monoclinic In<sub>6</sub>SSe<sub>8</sub> (space group Cm), neutral selenium vacancy defect (Vac<sub>Se</sub>) (site 3 of 8), 45-atom cell by HISS (remark: doubtful: the cells may differ in a second way, such as a distortion that only some of them made, so their differences needn't come from the stated change) -> calculated largest gap near E<sub>F</sub> 1.297 eV, calculated E<sub>LUMO</sub> − E<sub>HOMO</sub> 1.297 eV